Calculated properties

[HSE06 with spin–orbit coupling] Ge7Si25 (P1): lowest principal conductivity over scattering time at 900 K without doping = 0.020 ×10¹⁸ per Ω m s
[r2SCAN] alpha-samarium(III) sulfide: energy above the hull (EAH) = 0.0 meV atom⁻¹
[r2SCAN] Fe-Pt-Au compound Fe2Pt9Au (No. 123), 197Au Mössbauer parameters: nuclear quadrupole splitting of Au = 0.33 mm/s, electric field gradient (EFG) V_zz at gold nuclei = 3.14 ×10²¹ V/m², gold electric field gradient (EFG) asymmetry parameter = 0.00
[r²SCAN+rVV10] K4AuICl2 (No. 10), 197Au Mössbauer parameters: nuclear quadrupole splitting of Au = 0.44 mm/s, electric field gradient (EFG) V_zz at gold nuclei = 4.13 ×10²¹ V/m², gold electric field gradient (EFG) asymmetry parameter = 0.30
[r²SCAN+rVV10] lithium thallium neptunium sulfide (LiTl3Np2S6) (No. 12): electric field gradient (EFG) V_zz at lithium nuclei = -0.029 ×10²¹ V/m², lithium electric field gradient (EFG) asymmetry parameter = 0.68, unsigned quadrupole coupling constant (QCC) of Li = 0.028 MHz, highest zero-field quadrupole resonance frequency of the Li nuclei = 0.015 MHz
[r²SCAN with spin–orbit coupling] Mn-Ni-Zn compound MnNi4Zn5 (No. 123): orbital contribution to the Mn magnetic moment with spins oriented along the c axis = 0.012 Bohr magnetons, m_orb(Mn) for M ∥ a = 0.011 Bohr magnetons
[r²SCAN+rVV10 with HSE06 band edges] strontium indium phosphide (Sr3In2P4) (No. 58), C_P defect, Wyckoff position 4g (0.24, 0.57, 0): unpaired-electron count n_unp at a net charge of +1 = 2
[HSE06] SiAs4Se8 (F-43m), Sn on As's site: ε(+1/0) − E_v = 0.59 eV, E_c − ε(+1/0) = 0.44 eV, ε(0/−1) − E_v = 0.72 eV, E_c − ε(0/−1) = 0.31 eV
[r²SCAN with spin–orbit coupling] Zr-V-Sn compound ZrVSn (No. 139): MAE per unit volume = 0.094 MJ/m³, E_MAE = 0.036 meV per magnetic atom
[r²SCAN with HSE06 band edges] barium tin oxide (Ba2Sn3O8) (No. 12), Cl_O defect, Wyckoff position 4i (0.4, 0, 0.52), at the chemical potential limit that most favours the defect (remark: further charges may be stable): defect formation energy E^f for a mid-gap Fermi level = 0.28 eV
[r²SCAN with spin–orbit coupling] FeNi5Al6 (Cmmm): MAE per unit volume = 0.060 MJ/m³, E_MAE = 0.053 meV per magnetic atom
[r²SCAN with HSE06 band edges] Ba3ZnON2 (P4/mmm), O on N's site, in the growth that favours it most (remark: further charges may be stable): defect formation energy E^f for a mid-gap Fermi level = 0.24 eV